DFT results

According to DFT (PBE), monoclinic PtPd$_2$NiSi$_4$ [Pm] (at a pressure of 6 GPa) has a mean density of states in a window of roughly ±0.2 eV centred on E$_F$ of 0.251 states/eV per atom.

According to r2SCAN+rVV10, YScInN3 [I4mm] has a m$_h$* (harmonic average over directions) of 0.412 m0.

At the SevenNet-0 (machine-learned potential) level, tetragonal In$_2$PAs [P$\bar{4}$m2] shows a cell volume per atom of 27.7 Å³/atom.

At the vdW-DF-cx level, orthorhombic SnGeO$_4$ [Pmn2$_1$] ((010) in-plane biaxial strain of +1%) shows a calculated direct gap E$_g$,dir of 0.245 eV.